Computed values

Formula	Symmetry	Method	Remark	CBM effective mass [mₑ]
Tl2SnCd2Te4	C2/m	GGA-PBEsol	-	0.15
CaHg2Zn2S5	R3m	MGGAC	-	0.20
KAlPH	P63mc	optPBE-vdW	-	0.45
BaSrS2O8	R-3	HISS+SOC	-	0.49
In3Ga3Sb2As2P2	Cm	HSE	-	0.06
CaAg2S2	P-3m1	r²SCAN	-	0.20
RbMgSbI6	P312	HSE	-	1.29
LiCaCO3F	P-6m2	GGA-PBEsol	-	0.76
CsKPdICl3	Pm	GGA-PBEsol	doubtful	0.89
CsMg4PAs2	P4/mmm	HSE	doubtful	0.36
Lu2HfO5	Cmcm	GGA-PBEsol	-	0.46
Mg2SiTe4	I-42m	r²SCAN	-	0.65
SnPtS3Se	C2/m	GGA-PBEsol	-	0.40
MgGeN2	I-42d	revTPSS	-	0.22
Mg2ZrO4	C2/m	GGA-PBEsol	-	0.72
CuAuV2O6	R3	r²SCAN+rVV10	doubtful: it relaxed to a cell whose proportions differ from the given one's by over 8%	2.77
RbSnGaF6	P1	r²SCAN	doubtful	0.94
MgTiRhTl	F-43m	TM	-	1.28
Ag2CdGeS3Se	Cm	HLE16	-	0.27
Sc2SnSi3O11	P1	r²SCAN+D3(BJ)	-	0.79
MgBe4S2Se3	Imm2	r²SCAN+D4	-	0.41
Ga3AlP2Sb2	Amm2	TASK	-	0.18
CaMgSn2O6	Imm2	GGA-PBEsol	-	0.31
Li2CaMgBr5Cl	P1	GGA-PBEsol	-	0.34